Formula, Space group, Case, Functional, Remark, Result
ordered In0.5Al0.25Ga0.25As0.25Sb0.75, "Pmm2, #25", 1:1 superlattice, DFT-r2SCAN, -, computed band gap 0.16 eV
GeBi2SeTe3, -, 2D sheet, DFT-PBEsol, doubtful, ionization energy 4.49 eV
CdF2 (cadmium fluoride), -, "2D sheet, parallel bilayer, F-on-Cd stacking", PBE+D3(BJ), doubtful, lattice constant a 3.622 Å; height between the outermost atoms 5.405 Å
CoAgCu2, "I4/mmm, #139", -, DFT-PBEsol, not the ground state, volume 12.5 Å³/atom
Fe4NiPtB6, C2/m, 2 + 2 superlattice, DFT-PBE, -, volume 8.4 Å³/atom
KCuCdS2, "I-4m2, #119", -, MACE-MPA-0 (machine-learned potential), -, formation energy -0.64 eV/atom
SrGaSi, "Pmma, #51", 1:1 superlattice, PET-OMat-S (machine-learned potential), -, formation energy -0.43 eV/atom
BaSrPt2Al2, Pmm2, 1 + 1 superlattice, DFT-r2SCAN, doubtful: it includes the strain energy of another functional's geometry, formation energy -0.82 eV/atom